Simulation summary

| Compound | Case | Functional | Remark | Thermochemical threshold energy at 0 K [eV] |
|---|---|---|---|---|
| gas-phase dissociative electron attachment e⁻ + B(OEt)3 → B(OEt)2 + OEt⁻ | - | ωB97M-V//ωB97X-D3(BJ) | not checked against measurements | 4.26 |
| gas-phase ion-pair formation e⁻ + BHMeCl → BHMe⁺ + Cl⁻ + e⁻ | - | r2SCAN-D4//ωB97X-D3(BJ) | not checked against measurements | 8.80 |
| gas-phase ion-pair formation e⁻ + AlMe2(CF3) → AlMe2⁺ + CF3⁻ + e⁻ | - | B2GP-PLYP-D3(BJ)//ωB97X-D3(BJ) | not checked against measurements | 7.93 |
| gas-phase reaction e + MgI(OH) → OH⁺ + MgI + 2e | - | r2SCAN-D4//ωB97X-D3(BJ) | not checked against measurements | 17.41 |
| the gas-phase dissociative electron attachment e⁻ + BeMe → Be + CH3⁻ | - | CCSD(T)//ωB97X-D3(BJ) | not checked against measurements | 2.01 |
| gas-phase dissociative ionization e⁻ + Ni(CO)2(CNMe) → Ni(CO)2⁺ + CNMe + 2 e⁻ | CNMe: methyl isocyanide | B2GP-PLYP-D3(BJ)//ωB97X-D3(BJ) | not checked against measurements; the double hybrid and the other functionals disagree | 10.93 |
| the gas-phase dissociative electron attachment e⁻ + BMe2(OiPr) → BMe2 + OiPr⁻ | - | PBE0-D3(BJ)//ωB97X-D3(BJ) | not checked against measurements | 4.03 |
| gas-phase electron–ReO₂Cl₂ collision process yielding the ReO₂Cl⁺ fragment ion, a neutral Cl atom and 2 free electrons | - | ωB97M-V//ωB97X-D3(BJ) | not checked against measurements | 13.07 |
| process BCl₂Br(g) + e⁻ → BClBr(g) + Cl⁺(g) + 2e⁻ | - | B2GP-PLYP-D3(BJ)//ωB97X-D3(BJ) | not checked against measurements | 17.87 |
| the gas-phase ion-pair formation e⁻ + Rh(CO)(NO) → Rh(NO)⁻ + CO⁺ + e⁻ | - | ωB97M-V//ωB97X-D3(BJ) | not checked against measurements | 15.13 |
| the gas-phase dissociative electron attachment e⁻ + ZrCl3(NC4H8) → ZrCl3⁻ + NC4H8 | ligand: pyrrolidino | PBE0-D3(BJ)//ωB97X-D3(BJ) | not checked against measurements; a ground state's spin is unsure | 2.44 |
| process CrOBr₃(g) + e⁻ → CrOBr₂(g) + Br⁺(g) + 2e⁻ | - | ωB97M-V//ωB97X-D3(BJ) | not checked against measurements; unsure, as CCSD(T) disagrees | 13.05 |
| Br⁻ formation from gaseous WBr₂ by electron-induced ion-pair dissociation, leaving WBr⁺ | - | B2GP-PLYP-D3(BJ)//ωB97X-D3(BJ) | not checked against measurements | 8.49 |
| the gas-phase dissociative ionization e⁻ + Zr(OtBu)2 → Zr(OtBu) + OtBu⁺ (rearranged) + 2 e⁻ | - | PBE0-D3(BJ)//ωB97X-D3(BJ) | not checked against measurements | 10.93 |
| dissociative electron capture by gaseous TiF₂Cl₂ to give TiFCl₂⁻ and atomic fluorine | - | r2SCAN-D4//ωB97X-D3(BJ) | not checked against measurements | 4.26 |
| O⁻ formation from gaseous OsO₂F by electron-induced ion-pair dissociation, leaving OsOF⁺ | - | PBE0-D3(BJ)//ωB97X-D3(BJ) | not checked against measurements; a ground state's spin is unsure | 14.22 |